Simulation summary

Cl/Si(100)-(2×1) with Cl-Si-Si-Cl dimers, etch step (*Si)2(*SiCl)SiCl + H2O(g) + H2O(g) → (*Si)2(*SiCl)Si(OH) + HCl(g) + H2O(g) (H2O replacing Cl, with a second H2O as the proton's relay), 1.18 nm² surface cell; transition-state theory on HSE06-D3(BJ)//r²SCAN+rVV10 with a CCSD(T) cluster correction (remark: r2SCAN+rVV10 missed its lab check on barriers; the products lie above the transition state); log10 k (k in s⁻¹, reaction from the adsorbed state, 25 °C): 9.3
reaction 3 Al(CH3CH(CH2)CH3)3(g) + Cu(P(CH3)3)Cp(g) → CuAl2(s) + Al(CH3CH(CH2)CH3)2Cp(g) + 7 CH3C(CH2)CH3(g) + P(CH3)3(g) + 7/2 H2(g); ωB97M(2) with measured sublimation enthalpies and rev-vdW-DF2's formation energy of the solid (remark: the same calculation in ωB97M-V missed its lab check); reaction enthalpy ΔH at T = 298 K: 4.23 eV
diamond-cubic Ge [Fd3̄m], rhodium on a lattice site (Rh_Ge), total spin moment of 1 μB in the 0 charge state and 0 μB in the -1 charge state; DD-r²SCAN + one-dimensional multiphonon theory with HSE06 coupling (remark: the carrier changes its orbital on the way; from an extrapolated curve; other routes probably dominate; such values missed their lab check badly, and real capture can be far faster); hole capture cross-section σ_p at 300 K via direct multiphonon emission, defect charge q = -1 before capture: 1.4e-15 cm²
adsorbate-free Ge-terminated Si(001) surface with 2×1 periodicity, reaction BH3(g) → BH2* + H* (dissociative adsorption) at the two atoms of one dimer (bare Ge and bare Ge), 2.36 nm² surface cell; RPBE//r²SCAN+rVV10 (remark: not checked against measurements); reactant adsorption energy (negative if bound): -0.93 eV; reaction energy from separated reactants to product: -0.89 eV
gaseous CuCl(OH2), name: aquachlorocopper; ωB97M-V without VV10//ωB97X-D3(BJ); dipole moment: 8.48 D
gas-phase reaction Rh(acac)(cod) → Rh(acac) + cod, acac: acetylacetonato, cod: 1,5-cyclooctadiene; PBE0-D3(BJ); shortest Rh–C bond distance to the departing ligand in the reactant: 2.087 Å; longest rhodium-carbon distance to the departing ligand in the reactant: 2.103 Å; sum of Wiberg-Mayer bond orders to the leaving ligand: 2.07; Bader charge of the leaving ligand in the reactant: -0.06 e; bond snapping energy (electronic, unrelaxed fragments): 483 kJ mol⁻¹
gas-phase dissociative electron attachment e⁻ + SnCl2(py) → SnCl(py)⁻ + Cl, py: pyridine; PBE0-D3(BJ)//ωB97X-D3(BJ) (remark: not checked against measurements; a ground state's spin is unsure); reaction threshold energy from thermochemistry at 0 K: 3.10 eV
bare W(110), reaction [C2H6N]* + AlMe3 → Me* + [C2H6N]AlMe2 (AlMe3 = trimethylaluminium) at a full inhibitor layer of bis(dimethylamino)dimethylsilane (bound by SiMe2(NMe2)2 → SiC4H12N* + C2H6N*; 1.3 per nm²), 1.48 nm² cell, gas at 10 Pa; transition-state theory on rev-vdW-DF2//r²SCAN+rVV10 (remark: not checked against measurements; from a constrained structure, not a true saddle; with estimated vibrations); lg(r_net / s⁻¹) per site, competing pathways excluded, T = 150 °C: 4.2; lg(r_net / s⁻¹) per site, competing pathways excluded, T = 250 °C: 3.7; lg(r_net / s⁻¹) per site, competing pathways excluded, T = 350 °C: 2.9
Ir [Fm3̄m], He interstitial at the (1/2)⟨110⟩ dislocation of 60° character, Burgers vector b = 1/2⟨110⟩, ξ = ⟨110⟩, glide on (111), linear defect density of 1 per 8.1 Å; DFT-PBEsol; d_NN(He) in the bulk: 1.73 Å; Löwdin partial charge of He in bulk material: 0.20 e
an extra Mo atom in amorphous Ta2O5, mean over cells' lowest sites; DD-PBE0 on r²SCAN geometries (remark: not checked against measurements; a learned potential made the glass); charge-state transition level (6+/5+) referenced to the VBM: 2.44 eV; charge-state transition level (5+/4+) referenced to the VBM: 3.03 eV; charge-state transition level (4+/3+) referenced to the VBM: 3.62 eV; charge-state transition level (3+/2+) referenced to the VBM: 3.78 eV; charge-state transition level (2+/1+) referenced to the VBM: 4.15 eV; charge-state transition level (1+/0) referenced to the VBM: 4.53 eV
amorphous oxide with a metal composition of In:Ga:Zn = 4:2:3, 16 Ga atoms, defect-free quenched configuration #2; DFT-r2SCAN (remark: not checked against measurements; a learned potential made the glass); mean Ga 1s core-level binding-energy shift in the initial-state approximation for the 12 sites bonded to 4 O, with respect to the mean of all Ga sites: -0.01 eV; mean Ga 1s core-level binding-energy shift in the initial-state approximation for the 4 sites bonded to 5 O, with respect to the mean of all Ga sites: 0.04 eV
clean Cu(111), ordered monolayer of the thiol C8H18S (R-SH → RS* + ½ H2, R = octyl), coverage 4.55 molecules nm⁻², 1 per surface cell; optB88-vdW on rev-vdW-DF2 geometries (remark: not checked against measurements; without the metal adatoms that real thiolates bind); per-molecule reaction energy ΔE_r (from the uncoated surface and gaseous reactant, ΔE_r < 0 favorable): -1.96 eV
gas-phase reaction GeMe3(OEt) → GeMe2(OEt) + Me; a collision-limit estimate on r²SCAN-D4//PBE0-D3(BJ) (remark: not checked against measurements); upper limit of log10 k∞ (k∞ in s⁻¹) at 200 °C: -15.0; upper limit of log10 k∞ (k∞ in s⁻¹) at 300 °C: -9.1; upper limit of log10 k∞ (k∞ in s⁻¹) at 400 °C: -5.0
Σ33 [11̄0] symmetrical tilt boundary on the (118) plane in b.c.c. niobium; DFT-r2SCAN; r_max of interstitial sites (site centre to nearest nucleus): 2.08 Å
SiO2 on the polar faces of 4H-SiC, O atom (bonded to 1 C at 1.45 Å and 1 Si at 1.69 Å with an angle of 118°; 4.1 Å from the defect's centre; 0.5 Å into the amorphous SiO2 from the interface at the C face (000-1) of 4H-SiC) at an O vacancy (charge +2; 1.7 Å into the amorphous SiO2 from the interface at the C face (000-1) of 4H-SiC) in a stack; r²SCAN ΔSCF on HSE06 geometries (remark: atoms' shifts narrowly missed their lab check; one small model of the interface); O 1s core-level shift (CLS) referenced to the same atom in the defect-free cell: 0.94 eV
amorphous oxide with a metal composition of In:Ga:Zn = 3:1:1, Ga atom (bonded to 4 O; 3.59 Å from the defect) at an O vacancy holding one H (charge +1; as H on metal; the missing O was bonded to 3 In; nearest metals In at 2.0 Å, In at 2.1 Å, In at 2.2 Å, In at 3.2 Å and Ga at 3.6 Å); HSE06 on r²SCAN geometries (remark: such values missed their lab check; a learned potential made the glass); ⁷¹Ga quadrupolar coupling constant C_Q: -18.9 MHz
one Ga adatom on free-standing monolayer h-BN with a four-atom hole (one N and its three neighbours) whose 6 rim atoms are replaced by O, adsorption site, 68-atom periodic sheet; r²SCAN+rVV10; highest occupied molecular orbital (HOMO) energy with respect to the vacuum on the atom's side of the sheet: -2.57 eV; lowest unoccupied molecular orbital (LUMO) energy with respect to the vacuum on the atom's side of the sheet: -1.73 eV
gaseous ZrF2(NMe2)2, name: bis(dimethylamido)difluorozirconium; binary-encounter-Bethe (BEB) theory on Hartree-Fock orbitals with an ωB97M-V threshold (remark: not checked against measurements; Hartree-Fock's electronic state may differ from DFT's); total EI cross section (10 eV): 0.291 Å²; total EI cross section (12 eV): 0.875 Å²; total EI cross section (15 eV): 2.02 Å²; total EI cross section (20 eV): 5.64 Å²; total EI cross section (30 eV): 12.0 Å²; total EI cross section (50 eV): 17.9 Å²
MgAl₂O₄ spinel, hafnium substitutional on aluminum (Hf_Al); r²SCAN with HSE06 band edges (remark: a further charge may be stable; this method missed its lab check); highest stable charge q: 1 e; lowest stable defect charge state: 0.00 e
thermal ALD Mo on Mo(110), pulse sequence MoO₂I₂ → NH₃ → H₂, doses: 10 Pa for 2 s then 100 Pa for 10 s then 100 Pa for 10 s, with 5 s purges; a mean-field microkinetic model on r²SCAN+rVV10//rev-vdW-DF2 (worse than guessing on published processes) (remark: this model missed its lab check; saturation is unsure, as dense layers rebuild the surface; no growth of Mo, with solid MoN favoured; that may be false, as this functional puts deposition too far uphill); net Mo gain per ALD cycle at a substrate temperature of 100 °C: 0.00 atoms/nm²; net Mo gain per ALD cycle at a substrate temperature of 200 °C: 0.00 atoms/nm²; net Mo gain per ALD cycle at a substrate temperature of 300 °C: 0.00 atoms/nm²; net Mo gain per ALD cycle at a substrate temperature of 400 °C: 0.00 atoms/nm²
alpha-Al2O3 [R-3c], P on O's site, neutral, 1 unpaired electron, 1e20 defects/cm³, averaged over directions; r²SCAN + T-matrix and Boltzmann transport (remark: this method missed its lab check; leaves out scattering by the defect's spin or reorientation); reduction in lattice thermal conductivity at 300 K: 25 %; defect-induced thermal resistivity at 300 K: 8.6 m K/kW
[Cu(C₅H₅N)(H₂O)₂]⁺(aq), distorted T-shaped, singlet, ligand bound by 1 ring N; ligand, in any protonation state: pyridine; B3LYP-D4/C-PCM with no outer waters; length of the bond between Cu and the ring N of the ligand: 1.926 Å; shortest Cu–O(water) distance: 1.986 Å; maximum Cu–O(water) bond length: 2.280 Å
tetragonal P42/nmc HfO₂ with N occupying 3.12% of anion sites and compensating V_O on 1.56% of O sites, lattice-matched to the (111) plane of the polar phase at +2% biaxial strain, in its own lowest-energy orientation, Hf₃₂O₆₁N₂ supercell; r²SCAN+rVV10 (remark: the tetragonal cell is distorted, and is tetragonal only on average); theoretical density: 10.422 g cm⁻³; effective polar phonon frequency: 267 cm⁻¹
gaseous TiH2⁺, quartet, rearranged, cation of: titanium dihydride; ωB97X-D3(BJ); zero point energy (ZPE): 0.385 eV